Simulation summary

When Ba2SnBi2 [Immm] is calculated with DFT-PBEsol, the ΔH_f is -0.75 eV atom⁻¹. When VNi5As [P4/mmm] is calculated with DFT (r2SCAN), the cell volume per atom is 12.0 Å3/atom. When BaSr2ZnSb2O [I4mm] is calculated with DFT (r2SCAN), the D_calc is 4.711 g/cc, the average nearest-neighbor distance is 2.735 angstrom, the cell parameter a is 4.860 angstrom, the c lattice constant is 19.03 angstrom and the average distance from the Zn site to its first coordination shell is 2.008 angstrom. When NiCu9 [Cm] (-1% [001] uniaxial strain) is calculated with MACE-MPA-0 (machine-learned potential), the strain energy per atom is 0.427 meV/atom and the tension-positive uniaxial stress is -1.133 GPa. We ran rev-vdW-DF2 on Sn2S3Se [P3m1] and found that its cell volume per atom is 23.9 Å3/atom. When LaZnGa [Imm2] is calculated with HISS+SOC, the electronic DOS in a window of about ±0.2 eV centered on the Fermi energy is 0.356 states/eV per atom. We ran BEEF-vdW on CrSi [P213] (+1.5% biaxial strain in the (111) plane) and found that its strain energy per atom is 6.648 meV/atom and its average in-plane normal stress (+ tensile, − compressive) is 5.775 GPa. We ran DFT (r2SCAN) on Cs2YbBrCl3 [Cmme] (remark: doubtful) and found that its hole effective mass (harmonic mean over directions) is 1.326 mₑ. We ran DFT-PBEsol on Hf2Ta6SiGe3 [C2] and found that its cell volume per atom is 16.8 Å3/atom. We ran DFT-PBEsol on Ba3CaTe4 [P4/mmm] and found that its theoretical bandgap energy is 1.35 eV. We ran hybrid DFT (HSE06) on Au2I4BrCl [Pm] (cell parameters taken from Cu2I4BrCl) and found that its theoretical bandgap energy is 1.78 eV. When Pb3ZnSSe3 [Amm2] (0.5 GPa) is calculated with hybrid DFT (HSE06), the cell parameter a is 4.221 angstrom, the lattice parameter b is 11.46 angstrom, the c lattice constant is 9.146 angstrom, the D_calc is 7.179 g/cc, the average nearest-neighbor distance is 2.655 angstrom and the shortest Pb–X distance (X in the first shell) is 2.743 angstrom. When Mg2Zn3Se3Te2 [Cm] is calculated with DFT-PBEsol, the theoretical bandgap energy is 1.34 eV. We ran r2SCAN+D4 on MgZnS2 [R3m] (remark: doubtful: it includes the strain energy of another functional's geometry) and found that its ΔH_f is -1.36 eV atom⁻¹. We ran DFT (r2SCAN) on Sn7Si2C3 [Cm] and found that its electronic DOS in a window of about ±0.4 eV centered on the Fermi energy is 0.135 states/eV per atom. When TaMoN [P4/nmm] (-2% [001] uniaxial strain) is calculated with DFT (r2SCAN), the reflectivity at 589 nm is 46.33 %, the real part of the complex refractive index at 589 nm is 3.561, the extinction coefficient k at 589 nm is 2.395, the real part of the complex refractive index at 193 nm is 1.795 and the extinction coefficient k at 193 nm is 2.837. We ran DFT (r2SCAN) on MgIn2SiO6 [R-3] and found that its conduction-band effective mass is 0.31 mₑ. When Fr2KAlCl6 [Fm-3m] is calculated with PET-MAD-S 1.6 (machine-learned potential), the bulk modulus K is 23 GPa. When Zr2GeC MAX phase (biaxial ε_∥ = +1.5%, (0001) plane) is calculated with hybrid DFT (HSE06), the theoretical bandgap energy is 0.00 eV. When Li2HgSiS3Se [Cc] is calculated with hybrid DFT (HSE06), the cell volume per atom is 21.8 Å3/atom. We ran HLE16 on C10H8N6 [P21] (0.5 GPa) (remark: doubtful) and found that its conduction-band effective mass is 8.40 mₑ. We ran mBJ on Ge2Sb2Se5 [Cm] (+1.5% uniaxial strain along [100], other dimensions held) (remark: doubtful: the cells may differ in a second way, such as a distortion that only some of them made, so their differences needn't come from the stated change) and found that its theoretical bandgap energy is 0.20 eV. When TaWCo9Cu [R3m] is calculated with SevenNet-0 (machine-learned potential), the lowest ω_opt(Γ) (< 0 if imaginary) is 76.00 cm⁻¹. We ran DFT (r2SCAN) on V6MoFe [Pm-3] and found that its ΔH_f is 0.02 eV atom⁻¹. When Ta2Ru [C2/m] (+2.4% [100] uniaxial strain) is calculated with hybrid DFT (HSE06), the theoretical bandgap energy is 0.00 eV. When CaPdCl4 [I4/mcm] is calculated with hybrid DFT (HSE06), the theoretical bandgap energy is 2.41 eV. We ran HSE06+D3(BJ) on C16H22Se8 [P-1] and found that its theoretical bandgap energy is 1.24 eV. We ran PET-OMat-S (machine-learned potential) on SrCa3Ge6 [Pm] (remark: without LO-TO splitting) and found that its highest-frequency Γ mode without LO–TO splitting is 238 cm⁻¹. When Rb6OSe2 [P-3m1] is calculated with MACE-MPA-0 (machine-learned potential), the elastic constant C44 is 7.08 GPa, the Hill-averaged Poisson ratio is 0.242, the longitudinal sound velocity v_l (polycrystalline) is 2.656 km/s, the transverse elastic wave velocity in the polycrystal is 1.549 km/s and the elastic Debye temperature θ_D is 157.4 K. When CsSnPBr6 [P312] is calculated with DFT-PBEsol (remark: without LO-TO splitting), the highest-frequency Γ mode without LO–TO splitting is 246 cm⁻¹. When sulphur dioxide (SO2) [Aea2] (2 GPa) is calculated with PBEsol+D3, the theoretical direct band gap is 2.530 eV. We ran DFT (r2SCAN) on Ag2SiS3 [P21/c] (+1% [010] uniaxial strain) and found that its hole effective mass (harmonic mean over directions) is 1.772 mₑ, its strain energy per atom is 0.250 meV/atom and its tension-positive uniaxial stress is 0.396 GPa.